DFT results

compound; space group; theory; remark; mixing enthalpy with respect to C2 YSc4GaN6 and C2 YAl4GaN6 [meV/atom]
YSc2Al2GaN6; C2; LDA; doubtful: it includes the strain energy of another functional's geometry; 58.04